1. AlSb, biaxially strained by -2.4% in the (001) plane: HSE06 calculated band gap 1.56 eV [experiment: unstrained AlSb (sphalerite, F-43m): band gap 1.6 eV (298 K)]
2. Mo2Se6Ti (space group P3m1, no. 156), biaxially strained by -0.5% in the (0001) plane: HSE06+D3(BJ) average volume per atom 19.1 Å³/atom
3. BrClHNa (space group Cm, no. 8), biaxially strained by -0.75% in the (100) plane: r2SCAN a 7.636 angstrom, cell parameter along the b axis 4.361 angstrom, c 6.628 angstrom, density ρ 2.253 g/cc, mean nearest-neighbour distance 1.904 angstrom
4. AlZnZr (space group I4mm, no. 107): r2SCAN+SOC average volume per atom 17.4 Å³/atom
5. EuB2 (space group I4/mmm), on the lattice of EuC2: HSE12s net spin moment 2.32 Bohr magnetons per atom
6. HfO2 (space group P42/nmc): PBEsol (remark: doubtful: two programs disagree under PBEsol) static dielectric constant ε0 81.9 [experiment: HfO2 (phase not stated): static permittivity 25 (bulk value)]
7. CaLiSb (space group P4/nmm, no. 129): r2SCAN average volume per atom 25.1 Å³/atom
8. Hf3Nb2Sc (space group P-62m, no. 189): PBEsol+SOC (remark: doubtful: it includes the strain energy of another functional's geometry) heat of formation 0.13 eV per atom